CdPbPo2 [P3m1] / r²SCAN+rVV10 / magnetic moment per atom: 0.00 Bohr magnetons per atom
double perovskite AgAsCl6Cs2 / r²SCAN+rVV10 / magnetic moment per atom: 0.00 Bohr magnetons per atom
RhSc3Y [Pbcm] / DFT (PBE) / magnetic moment per atom: 0.14 Bohr magnetons per atom
Br7NP2 [Amm2] / r²SCAN+D4 / magnetic moment per atom: 0.00 Bohr magnetons per atom